Computed values

NiSr2F8 [C2/m, monoclinic] was studied in r²SCAN+U, where its electron density of states mass equals 26 m_e, its effective density of conduction states at 300 K equals 3.2e+21 per cm³, its distance to the next conduction band equals 0.30 eV, its hole mass equals 4.6 m_e, its hole density of states mass equals 12 m_e and its effective density of valence states at 300 K equals 1.1e+21 per cm³.

Ca2AcPaP4 [P2/m] was studied in r²SCAN+rVV10, where its electron density of states mass equals 0.54 m_e, its effective density of conduction states at 300 K equals 1e+19 per cm³, its distance to the next conduction band equals 0.48 eV, its hole mass equals 0.54 m_e, its hole density of states mass equals 0.65 m_e and its effective density of valence states at 300 K equals 1.3e+19 per cm³.